{"compound": "α-Al2O3", "space_group": "R-3c, #167", "system": "fluorine substitutional on oxygen neighboring the hydrogen interstitial, net spin 1 μB at charge -1 and 0 μB at charge -2, in a metastable form at charge -1", "method": "HISS", "remark": "one charge is never the lowest (negative U); it has rearranged away from the named sites", "ΔQ (-1/-2) [amu^½ Å]": 3.43, "max. atomic displacement, -1/-2 [angstrom]": 0.47}
{"compound": "As on Al's site near the interface of Al2O3 on cation-terminated In0.5Ga0.5As(001)", "system": "5.8 Å into the amorphous Al2O3 from interface 1, the upper cation-terminated (001) face of In0.5Ga0.5As against Al2O3, at a site bonded to 5 O, Fermi level at the VBM of In0.5Ga0.5As, against grey As and fcc Al", "method": "r2SCAN", "remark": "one site in one model; includes a wider rearrangement of the stack; not converged with the cell's size; not checked against measurements", "formation energy of the defect with charge q = 0 [eV]": 5.34}
{"compound": "gas-phase reaction Ru(C2H5)Cp(CO)2 + SiH(OSiH3)3 → RuH(C2H5)(CO)2 + Si(OSiH3)3(cyclo[CHCHCHCHCH])", "system": "second reactant: a molecular model of a hydride; surface modeled: silica", "method": "transition-state theory with Eckart tunneling on ωB97M-V//ωB97X-D3(BJ)", "remark": "not checked against measurements", "log10 k_HPL at 100 °C (k in cm³/molecule/s)": -42.8, "log10 k_HPL at 200 °C (k in cm³/molecule/s)": -37.4, "log10 k_HPL at 300 °C (k in cm³/molecule/s)": -33.8, "log10 k_HPL at 400 °C (k in cm³/molecule/s)": -31.2}
{"compound": "reaction Ni(EtCp)2* + H* → Ni(EtCp)* + EtCpH* on Ni/Si-terminated NiSi(010) (axes b < a < c)", "system": "EtCpH: 1-ethylcyclopentadiene", "method": "r2SCAN+rVV10//rev-vdW-DF2", "remark": "the same calculation in rev-vdW-DF2 missed its lab check; the path may rise further; only an estimate, as no saddle converged", "activation barrier from reactants adsorbed at infinite separation [eV]": 1.39}
{"compound": "magnesium oxide (MgO)", "space_group": "Fm-3m, #225", "system": "titanium substitutional on magnesium neighboring the hydrogen interstitial, in its lowest form at each charge", "method": "HSE06", "remark": "the supercell may bias an open shell's anisotropy; not checked against measurements", "minimum principal component of the elastic dipole tensor for q = 0 (positive = expansive) [eV]": 6.7, "intermediate principal elastic dipole component, charge 0 (sign convention: positive = expansive) [eV]": 8.1, "maximum eigenvalue of the elastic dipole tensor P_ij for q = 0 (positive = expansive) [eV]": 10.1}
{"compound": "Si3N4 (amorphous, surface NH2: 4.3 nm⁻², surface NH: 4.3 nm⁻²)", "system": "etch step (*N)3Si(NH2) + HF(g) + H2O(g) → (*N)2SiF(NH2) + *NH + H2O(g) (HF breaking the Si-N back bond, with H2O as the proton's relay), at the Si that starts bonded to N at 1.72, N at 1.75, N at 1.77 and N at 1.77 Å, whose 1.77 Å bond breaks, 1.16 nm² cell", "method": "rev-vdW-DF2//r2SCAN+rVV10", "remark": "r2SCAN+rVV10 missed its lab check on barriers; a higher saddle may lie on the way; a lower path may exist; its edge-sharing tetrahedra may be unusually reactive; one patch of a glass that a learned potential made; one site of one small amorphous model; the surface is metastable, as it has a lower form", "energy of the transition state with respect to the infinitely separated reactants [eV]": 0.33}
{"compound": "surface reaction CH3C(O)O_ads → CH2C(O)O_ads + H_ads on single-crystal Ir(100)", "method": "RPBE//rev-vdW-DF2", "remark": "not checked against measurements", "energy of reaction with all species adsorbed separately [eV]": 0.42}
{"compound": "(110)-cut slab of B1-AlN (Fm-3m) with 10 cationic layers and vacuum on both sides", "system": "2×2 cell, with 5 H2O taken up on each face per 46 Å² cell", "method": "PBEsol on r2SCAN+rVV10 geometries", "remark": "not checked against measurements", "0 K formation energy E_form relative to wurtzite bulk (P63mc) and H2O(g) [meV per cation]": -144.0, "bulk energy of the source polymorph relative to wurtzite (P63mc) [meV per cation]": 207.2}
{"compound": "hydrogen-doped cubic SrTiO3 (space group Pm-3m), 4.17% O-site substitution, 2.1×10²¹ cm⁻³", "system": "periodic array of neutral dopants, at the undoped r2SCAN lattice, no spin-orbit coupling", "method": "TASK on r2SCAN geometries", "remark": "not checked against measurements", "number of delocalised electrons contributed per dopant": 1}
{"compound": "baddeleyite (ZrO2)", "system": "carbon substitutional on oxygen neighboring a strontium substitutional on zirconium, charge -1, spin 1/2, on the O site with 3 Zr at a mean 2.09 Å, about C1 symmetry, nucleus: O with 3 Zr at 2.04 to 2.16 Å, 2.73 Å from the atom with the most spin", "method": "PBEsol on HSE06 geometries", "remark": "the sign means little, as η is near 1", "electric quadrupole interaction constant eQV_zz/h of O-17 [MHz]": 0.34}
{"compound": "amorphous phase of In-Ga-Zn-O with 1:4:1 cation stoichiometry", "system": "O atom (bonded to 2 In, 1 Ga and 1 Zn; to 1 In, 1 Ga and 1 Zn without the defect; 3.95 Å from the defect) at interstitial H (charge -1; as H on metal; nearest metals Ga at 1.7 Å, Ga at 1.8 Å, Ga at 2.6 Å, Zn at 2.7 Å and In at 3.1 Å)", "method": "r2SCAN", "remark": "such values missed their lab check; a learned potential made the glass; usually not the lowest form at this charge", "nuclear quadrupole coupling constant C_Q of ¹⁷O [MHz]": 2.51, "EFG asymmetry parameter η": 0.70}
{"compound": "a free-standing (011) film of 4 cation layers cut from polar orthorhombic (Pca21) Hf0.5Zr0.5O2", "system": "polar axis c, Hf and Zr in alternate planes, 1×2 cell, with 1 × (O²⁻ added on the positive face and O²⁻ taken off on the negative face) per 75 Å² cell, faces named by its polarization as cut", "method": "r2SCAN on r2SCAN+rVV10 geometries", "remark": "not checked against measurements; the film left that phase as it relaxed, and what it became depends on the search; the bare film is only metastable", "energy change relative to the bare film per pair of surface charges added (negative = favorable) [eV]": -2.708}
{"compound": "S at the (11-22)[1-100] symmetric tilt grain boundary in hcp Ru", "system": "1.06 solute atoms per nm²", "method": "PBEsol", "remark": "the same calculation in r2SCAN missed its lab check", "segregation energy at the most stable site, relative to the most stable site in bulk Ru (negative = bound) [eV]": -0.87}
{"compound": "Br diffusion in bulk fcc Rh", "method": "RPBE", "remark": "the same calculation in r2SCAN missed its lab check", "activation energy for migration of the Br–vacancy pair on Rh sites [eV]": 2.00}
{"compound": "free-standing (001) slab of monoclinic (P21/c) HfO2 with 6 cation layers", "system": "2×1 cell, bare, doped with 1 Ta for Hf and 1 N for O per 53 Å² cell, dopants in the middle layers", "method": "r2SCAN+rVV10", "remark": "not checked against measurements", "E_sol relative to monoclinic TaON (taken up) and monoclinic HfO2 (given off) [eV per Ta]": 0.548, "absolute value of the change in the vacuum potential jump on dopant incorporation [eV]": 0.23}
{"compound": "zinc-blende GaAs", "system": "arsenic on the gallium site neighboring a boron substitutional on gallium, charge 0", "method": "r2SCAN", "net Bader charge of one arsenic atom located 1.2 Å from the centre of the defect [e]": -0.46, "net Bader charge of one arsenic atom located 2.1 Å from the centre of the defect [e]": 0.21, "net Bader charge of one arsenic atom located 2.9 Å from the centre of the defect [e]": -0.54, "net Bader charge of one arsenic atom located 3.0 Å from the centre of the defect [e]": -0.53, "q_Bader(As) averaged over 2 atoms 3.3 Å from the defect center [e]": -0.52, "q_Bader(Ga) averaged over 2 atoms 3.3 Å from the defect center [e]": 0.66}